RPBE//rev-vdW-DF2 gives the reaction cyclo[CH2CHCHCHCHCH]* → C6H6* + H* on Mo(110) a forward activation barrier from the adsorbed reactant of 0.11 eV.
optB88-vdW//rev-vdW-DF2 predicts that the dissociation of adsorbed Ti(NH) into adsorbed TiN and H on N/Ti-terminated TiN(100) (remark: the same calculation in rev-vdW-DF2 missed its lab check; the barrier may be too low, as DFT didn't follow the whole path) has a forward activation barrier from the adsorbed reactant of 0.77 eV.
optB88-vdW//rev-vdW-DF2 gives the O-transfer step from adsorbed CHCO to the Ru(0001) surface, CHCO* → CHC* + O* (remark: the same calculation in rev-vdW-DF2 missed its lab check) a forward activation barrier from the adsorbed reactant of 1.25 eV.
r2SCAN+rVV10//rev-vdW-DF2 gives the decomposition SiFN(CH3)2* → SiN(CH3)2* + F* over Si-terminated PtSi(011), indexed with b < a < c (remark: the same calculation in rev-vdW-DF2 missed its lab check) a forward activation barrier from the adsorbed reactant of 1.03 eV.
RPBE//rev-vdW-DF2 gives the H-transfer step from adsorbed CH2NH to the Rh(111) surface, CH2NH* → CHNH* + H* a forward activation barrier from the adsorbed reactant of 0.52 eV and an Ea,app (from the gas-phase reactant) of -0.30 eV.
optB88-vdW//rev-vdW-DF2 predicts that the surface dissociation step AlHI* + * → AlI* + H* on Al/Co-terminated CoAl(110) (remark: the same calculation in rev-vdW-DF2 missed its lab check) has a forward activation barrier from the adsorbed reactant of 0.02 eV.
r2SCAN+rVV10//rev-vdW-DF2 predicts that the reaction Al(CH3CH(CH2)CH3)(MeCp)* → Al(MeCp)* + CH3CH(CH2)CH3* on Al/Sc-terminated Al3Sc(111) (remark: the same calculation in rev-vdW-DF2 missed its lab check) has a forward activation barrier from the adsorbed reactant of 0.67 eV.
r2SCAN+rVV10//rev-vdW-DF2 predicts that the reaction Ir(Me-amd)(CO)* → Ir(Me-amd)* + CO* on Al/Ir-terminated IrAl(110) (Me-amd: N,N'-dimethylacetamidinate) (remark: the same calculation in rev-vdW-DF2 missed its lab check) has a forward activation barrier from the adsorbed reactant of 1.13 eV.
RPBE//rev-vdW-DF2 gives the H-transfer step from adsorbed CH3C to the Ni(111) surface, CH3C* → CH2C* + H* a forward activation barrier from the adsorbed reactant of 1.11 eV.
rev-vdW-DF2 predicts that CH2OH(ads) → CH2(ads) + OH(ads) on C49-TiSi2(021) (Si termination, a < c < b) (remark: this method missed its lab check; the surface itself rearranges) has a forward activation barrier from the adsorbed reactant of 0.95 eV.
RPBE//rev-vdW-DF2 predicts that the reaction SiClOH* → SiOH* + Cl* on Ru/Si-terminated CsCl-type RuSi(110) has a forward activation barrier from the adsorbed reactant of 0.68 eV.
rev-vdW-DF2 predicts that the reaction Ru(C2H5)Cl3* → Ru(C2H4)Cl3* + H* on Al-terminated RuAl(100) (remark: this method missed its lab check) has a forward activation barrier from the adsorbed reactant of 1.48 eV.
r2SCAN+rVV10//rev-vdW-DF2 gives MoO2(NH3)* dissociation to MoO2(NH2)* and H* on the Mo/N termination of β-Mo2N(001) (remark: the same calculation in rev-vdW-DF2 missed its lab check) a forward activation barrier from the adsorbed reactant of 1.46 eV.
optB88-vdW//rev-vdW-DF2 gives the reaction WO(C2H4)Cl3* → WOCl3* + C2H4* on W(110) (remark: the same calculation in rev-vdW-DF2 missed its lab check; a bond is so stretched that an adsorbate may be little more than its pieces; the barrier may be far too high, as the path may not begin at the reactant's lowest pose; only an estimate, as no saddle converged) a forward activation barrier from the adsorbed reactant of 0.99 eV.
optB88-vdW//rev-vdW-DF2 gives the decomposition SiCl3I* → SiCl2I* + Cl* over Si-terminated IrSi(011), indexed with b < a < c (remark: the same calculation in rev-vdW-DF2 missed its lab check; further bonds break past the saddle) a forward activation barrier from the adsorbed reactant of 0.61 eV and an Ea,app (from the gas-phase reactant) of -0.09 eV.
RPBE//rev-vdW-DF2 predicts that the surface dissociation step AlH2F* + * → AlH2* + F* on Al/Rh-terminated RhAl(110) (remark: the saddle has no imaginary mode on a rigid slab) has a forward activation barrier from the adsorbed reactant of 1.55 eV and an Ea,app (from the gas-phase reactant) of -1.03 eV.
optB88-vdW//rev-vdW-DF2 predicts that the surface reaction CO2_ads → CO_ads + O_ads on Ir(111) with 3.9 × 10¹⁴ cm⁻² of preadsorbed CH (surface cell area 1.03 nm²) (remark: the same calculation in rev-vdW-DF2 missed its lab check on clean surfaces' barriers) has a forward activation barrier from the adsorbed reactant of 0.83 eV, a reverse Ea relative to isolated adsorbed products of 1.10 eV, an Ea,app (from the gas-phase reactant) of 0.54 eV and a transition-state energy relative to that on the clean surface, both referenced to the gas phase of 0.22 eV.
rev-vdW-DF2 predicts that the surface dissociation step HN(CH3)2* + * → N(CH3)2* + H* on Al/Ni-terminated NiAl(110) (remark: this method missed its lab check) has a forward activation barrier from the adsorbed reactant of 1.04 eV and an Ea,app (from the gas-phase reactant) of -0.07 eV.
optB88-vdW//rev-vdW-DF2 predicts that the decomposition of the CoCl adsorbate to Co and Cl adatoms on silicon-terminated CoSi2(111) (remark: the same calculation in rev-vdW-DF2 missed its lab check) has a forward activation barrier from the adsorbed reactant of 0.46 eV.
RPBE//rev-vdW-DF2 predicts that the reaction cyclo[CH2CH2CHCHCH]* → CpH* + H* on Si-terminated hexagonal MoSi2(10-11) has a forward activation barrier from the adsorbed reactant of 0.90 eV.
rev-vdW-DF2 predicts that the reaction AlBrI* → AlBr* + I* on Al-terminated γ-TiAl(110) (remark: this method missed its lab check) has a forward activation barrier from the adsorbed reactant of 0.22 eV.
rev-vdW-DF2 predicts that dissociation of adsorbed AlCl3I into AlCl2I* and Cl* on Al-terminated θ-CuAl2(001) (remark: this method missed its lab check) has a forward activation barrier from the adsorbed reactant of 0.20 eV.
RPBE//rev-vdW-DF2 predicts that the decomposition of the HCl adsorbate to Cl and H adatoms on aluminum-terminated Al3Ti(110) has a forward activation barrier from the adsorbed reactant of 0.32 eV and an Ea,app (from the gas-phase reactant) of 0.28 eV.
rev-vdW-DF2 predicts that the reaction CH3C(CH2)N* → CH3C(CH)N* + H* on Si-terminated Mo3Si(110) (remark: this method missed its lab check) has a forward activation barrier from the adsorbed reactant of 0.89 eV.
r2SCAN+rVV10//rev-vdW-DF2 gives the reaction CH2N* → HCN* + H* on Hf/N-terminated HfN(100) (remark: the same calculation in rev-vdW-DF2 missed its lab check; the program warned about an electronic state) a forward activation barrier from the adsorbed reactant of 0.38 eV.
r2SCAN+rVV10//rev-vdW-DF2 gives splitting of Co(CO)2(NO)* into Co(CO)(NO)* + CO* on the mixed cobalt/silicon-terminated CoSi(100) surface (remark: the same calculation in rev-vdW-DF2 missed its lab check; the slab's lower magnetic state isn't used) a forward activation barrier from the adsorbed reactant of 0.08 eV.
r2SCAN+rVV10//rev-vdW-DF2 predicts that the reaction SiClI* → SiI* + Cl* on Si-terminated NbSi2(10-12) (remark: the same calculation in rev-vdW-DF2 missed its lab check) has a forward activation barrier from the adsorbed reactant of 0.38 eV.